Simulation summary

Ga5N4As (space group I-4m2) (on the lattice of Al5N4As) was studied in r2SCAN, where its nearest-neighbor distance averaged over all atoms equals 1.970 Å and its mean first-shell distance ⟨R⟩ for the Ga site equals 1.935 Å.
V4NiGa (space group No. 65) (in the unit cell of V4AuGa) was studied in r2SCAN, where its nearest-neighbor distance averaged over all atoms equals 2.601 Å and its mean distance d_avg of the 14 nearest atoms from the Ni site equals 2.837 Å.
zinc-blende beryllium telluride (shear strain of +2.25% between the [110] and [001] directions) was studied in r2SCAN, where its nearest-neighbor distance averaged over all atoms equals 2.438 Å, its shortest Te nearest-neighbour distance equals 2.438 Å and its longest Te bond length in the first coordination shell equals 2.467 Å.
Within r2SCAN, AgC2N3 (space group Pnma) (-3% uniaxial strain along [001], other dimensions held) is found to have a nearest-neighbor distance averaged over all atoms of 1.339 Å, a shortest C nearest-neighbour distance of 1.167 Å and a longest C bond length in the first coordination shell of 1.288 Å.
CuCd2GaSe4 (space group No. 82) (-3.6% equibiaxial strain in (110), other strain components zero) was studied in HSE06, where its nearest-neighbor distance averaged over all atoms equals 2.432 Å, its shortest Ga nearest-neighbour distance equals 2.378 Å and its longest Ga bond length in the first coordination shell equals 2.388 Å.
Within r2SCAN, CdAlPSe (space group R3m) (on the lattice of CdAlAsSe) is found to have a nearest-neighbor distance averaged over all atoms of 2.483 Å and a mean distance d_avg of the 4 nearest atoms from the P site of 2.495 Å.
Mg2PbSiSb4 (space group No. 82) (+1.6% equibiaxial strain in (001), other strain components zero) was studied in r2SCAN, where its nearest-neighbor distance averaged over all atoms equals 2.714 Å, its shortest Si nearest-neighbour distance equals 2.607 Å and its longest Si bond length in the first coordination shell equals 2.607 Å.
Al4NP2As (space group No. 160) (in the unit cell of Ga4NP2As) was studied in r2SCAN, where its nearest-neighbor distance averaged over all atoms equals 2.208 Å and its mean first-shell distance ⟨R⟩ for the Al site equals 2.280 Å.
Within r2SCAN, Cu5ZnSe (space group No. 123) (in the unit cell of Ni5ZnSe) is found to have a nearest-neighbor distance averaged over all atoms of 2.417 Å and a mean first-shell distance ⟨R⟩ for the Cu site of 2.476 Å.
Within r2SCAN, Sc2OSeF2 (space group No. 166) (in the unit cell of Lu2OSeF2) is found to have a nearest-neighbor distance averaged over all atoms of 2.264 Å and a mean first-shell distance ⟨R⟩ for the Sc site of 2.272 Å.
Cd2Al (space group No. 189) (in the unit cell of Ag2Al) was studied in PBEsol, where its nearest-neighbor distance averaged over all atoms equals 2.731 Å and its mean first-shell distance ⟨R⟩ for the Cd site equals 2.866 Å.
Ruddlesden-Popper Sr2MnO4 (+2.4% equibiaxial strain in (100), other strain components zero) was studied in r2SCAN (remark: not the ground state), where its nearest-neighbor distance averaged over all atoms equals 2.123 Å, its shortest Sr nearest-neighbour distance equals 2.614 Å and its longest Sr bond length in the first coordination shell equals 2.719 Å.
Ba2IrPdO6 (space group No. 225) (in the unit cell of Ba2IrNiO6) was studied in r2SCAN, where its nearest-neighbor distance averaged over all atoms equals 2.126 Å.
GePTe3 (space group R-3) (+3% biaxial strain in the (0001) plane, other dimensions held) was studied in rVV10, where its nearest-neighbor distance averaged over all atoms equals 2.626 Å, its shortest Te nearest-neighbour distance equals 2.668 Å and its longest Te bond length in the first coordination shell equals 2.697 Å.
Within r2SCAN, Cd3ZnS3Te (space group No. 156) (+3% equibiaxial strain in (0001), other strain components zero) is found to have a nearest-neighbor distance averaged over all atoms of 2.546 Å, a shortest Zn nearest-neighbour distance of 2.344 Å and a longest Zn bond length in the first coordination shell of 2.562 Å.
Within r2SCAN, Li2AgSbS4 (space group No. 121) (in the unit cell of Li2AgAsS4) is found to have a nearest-neighbor distance averaged over all atoms of 2.365 Å and a mean distance d_avg of the 4 nearest atoms from the Sb site of 2.340 Å.